Simulation summary

When a neutral Se vacancy in NiNb4Se8 (P63/mmc) is calculated with r²SCAN+rVV10, the change in net magnetic moment per vacancy is -0.42 μ_B.

We ran DFT (r2SCAN) on a neutral vacant oxygen site (Va_O) in double perovskite Ca2FeReO6 and found that its change in net magnetic moment per vacancy is -2 μ_B.

We ran r²SCAN+rVV10 on a neutral vacant selenium site (Va_Se) in Mg2HgSe3 (Cmc21, No. 36) and found that its change in net magnetic moment per vacancy is 0.00 μ_B.

When a neutral vacant copper site (Va_Cu) in kesterite Cu2ZnSiS4 (I-4, No. 82) is calculated with DFT (r2SCAN), the change in net magnetic moment per vacancy is 0.00 μ_B.

We ran r²SCAN+rVV10 on a neutral Ga vacancy in CuAu-ordered GaAlAs2 (P-4m2) and found that its change in net magnetic moment per vacancy is 2.59 μ_B.

We ran r²SCAN+rVV10 on a neutral Zn vacancy in AgZn2AlTe4 (I-42m) and found that its change in net magnetic moment per vacancy is 0.00 μ_B.

When a neutral vacant oxygen site (Va_O) in PbAlO(BO3) (Pnma, No. 62) is calculated with DFT (r2SCAN), the change in net magnetic moment per vacancy is 0.00 μ_B.

We ran DFT (r2SCAN) on a neutral vacant aluminum site (Va_Al) in 211 MAX phase Nb2AlC and found that its change in net magnetic moment per vacancy is 0.00 μ_B.

We ran DFT (r2SCAN) on a neutral vacant lanthanum site (Va_La) in La2IrCu3 (R-3m, No. 166) and found that its change in net magnetic moment per vacancy is 0.00 μ_B.

When a neutral vacant oxygen site (Va_O) in Sm3GaO6 (Cmc21, No. 36) is calculated with DFT (r2SCAN) (remark: 4f moments left out), the change in net magnetic moment per vacancy is 0.00 μ_B.

We ran DFT (r2SCAN) on a neutral N vacancy in MgZr2N3 (Pnma) and found that its change in net magnetic moment per vacancy is 0.00 μ_B.

When a neutral vacant tellurium site (Va_Te) in PbSb2Te4 (R-3m, No. 166) is calculated with r²SCAN+rVV10, the change in net magnetic moment per vacancy is 0.00 μ_B.

We ran DFT (r2SCAN) on a neutral vacant zinc site (Va_Zn) in TlZn3GaO6 (R3m, No. 160) and found that its change in net magnetic moment per vacancy is 1.92 μ_B.

We ran DFT (r2SCAN) on a neutral vacant tungsten site (Va_W) in LiScW2O8 (C2/c, No. 15) and found that its change in net magnetic moment per vacancy is 0.00 μ_B.

We ran DFT (r2SCAN) on a neutral vacant sulfur site (Va_S) in CuNbS2 (P63/mmc, No. 194) and found that its change in net magnetic moment per vacancy is 0.00 μ_B.

When a neutral vacant oxygen site (Va_O) in MgCoP2O7 (C2, No. 5) is calculated with r²SCAN+U, the change in net magnetic moment per vacancy is 0.00 μ_B.